C in Fd-3m, N<sub>C</sub>–S<sub>C</sub>, charge 0, spin 1/2, about Cs symmetry, nucleus: C with 3 C at 1.50 to 1.54 Å and 1 S at 1.68 Å, 1.68 Å from the atom with the most spin, mean of 2 alike
functional: HSE06
remark: this charge is never the stable one
isotropic ¹³C hyperfine coupling a: 60.6 MHz
axial ¹³C hyperfine coupling b (A∥ = a + 2b): 3.36 MHz
net spin on the atom (in its Voronoi cell): 0.043 electrons
net s spin on the atom (in its PAW sphere): 0.007 electrons
net p spin on the atom (in its PAW sphere): 0.011 electrons

4H-CSi, Be<sub>Si</sub>–S<sub>C</sub>, 4H polytype, charge +1, spin 1/2, on the hexagonal site of Si and the quasi-cubic site of C, about C1 symmetry, nucleus: C with 3 Si at 1.87 Å and 1 Be at 2.08 Å, with the most spin
functional: HSE06
isotropic ¹³C hyperfine coupling a: 46.1 MHz
axial ¹³C hyperfine coupling b (A∥ = a + 2b): 44.5 MHz
net spin on the atom (in its Voronoi cell): 0.467 electrons
net s spin on the atom (in its PAW sphere): 0.015 electrons
net p spin on the atom (in its PAW sphere): 0.251 electrons